Computed values

HSE gives N on O's site with added H near the interface of amorphous Al2O3 on amorphous InGaZnO4 (2.5 Å into the amorphous InGaZnO4 from interface 1) (remark: one site in one model; one charge is only metastable; the glass itself may hold the carrier; the passivant doesn't stay bonded at the defect; includes a wider rearrangement of the stack; an unsure charge correction; its depth differs with its charge; this method missed its lab check) a thermodynamic charge-state transition energy (+4/+3) measured from the valence band top of amorphous InGaZnO$_4$ of 2.78 eV.

r²SCAN predicts that S-decorated O vacancy near the interface of amorphous SiO$_2$ on amorphous InGaZnO$_4$ (0.3 Å deep in a-SiO$_2$, measured from interface 1) (remark: one site in one model; a metastable level in HSE06; the same calculation in HSE06 missed its lab check) has a thermodynamic charge-state transition energy (+1/0) measured from the valence band top of amorphous InGaZnO$_4$ of 0.28 eV.

HSE predicts that C on O's site near the interface of amorphous HfO2 on amorphous InGaZnO4 (0.9 Å into the amorphous InGaZnO4 from interface 1) (remark: one site in one model; one charge is only metastable; includes a wider rearrangement of the stack; this method missed its lab check) has a thermodynamic charge-state transition energy (+4/+3) measured from the valence band top of amorphous InGaZnO$_4$ of 4.23 eV, a thermodynamic charge-state transition energy (+2/+1) measured from the valence band top of amorphous InGaZnO$_4$ of 4.37 eV, a thermodynamic charge-state transition energy (+2/0) measured from the valence band top of amorphous InGaZnO$_4$ of 3.70 eV, a thermodynamic charge-state transition energy (0/-1) measured from the valence band top of amorphous InGaZnO$_4$ of 5.22 eV and a thermodynamic charge-state transition energy (0/-2) measured from the valence band top of amorphous InGaZnO$_4$ of 4.01 eV.